Computed values

r²SCAN+rVV10 run on bare Mo(110), surface Mo atom (bonded to H and 10 Mo; level with the adsorbate-free surface's top heavy atom; one of 2 alike) beside reacted MeSH (split into CH3S (on Mo) and H (on Mo)), coverage 0.89 per nm² (remark: other products may be lower) finished: bond length Mo-H = 2.05 Å, shortest bond length Mo-Mo = 2.67 Å, longest bond length Mo-Mo = 3.15 Å